Simulation summary

| compound | symmetry | theory | result |
|---|---|---|---|
| Ti3CrC4 | I4/mmm | r²SCAN | maximum atomic magnetic moment μ_max 1.75 μB; net magnetization 0.00 T; Fermi-level spin polarization magnitude 0.00 %; FM stabilisation energy against the most favourable competing order -75 meV per magnetic atom |
| Fe4GeO8 | R3m | r2SCAN+U | net spin moment 0.00 μB/atom |
| CoOF | Pmn21 | r²SCAN | heat of formation -1.67 eV/atom |
| Ag₂BaGe₂ | #139 | r²SCAN | heat of formation -0.36 eV/atom |